Simulation summary

Formula, Space group, Case, Functional, Result
orthorhombic palladium disulfide (PdS2), #61, "(010) surface plane, 11.2 Å thick", GGA-PBEsol, mean nearest-neighbour distance 2.154 angstrom; slab thickness d between the centres of the outermost atoms 9.930 angstrom; shortest interatomic distance 2.069 angstrom
YSn3, Pm-3m, "(111) surface, 10.6 Å film", DFT-LDA, mean nearest-neighbour distance 3.109 angstrom; slab thickness d between the centres of the outermost atoms 8.122 angstrom; shortest interatomic distance 3.063 angstrom
trigonal Hg2SSe(11-20), #156, 4.3 Å thick, GGA-PBEsol, mean nearest-neighbour distance 2.462 angstrom; slab thickness d between the centres of the outermost atoms 2.712 angstrom; shortest interatomic distance 2.422 angstrom
orthorhombic silver nitrite (AgNO2), #44, "freestanding sheet, N = 2 layers", r2SCAN+D3(BJ), mean nearest-neighbour distance 1.464 angstrom; distance between the outermost atomic planes 5.836 angstrom; mean interlayer distance 3.490 angstrom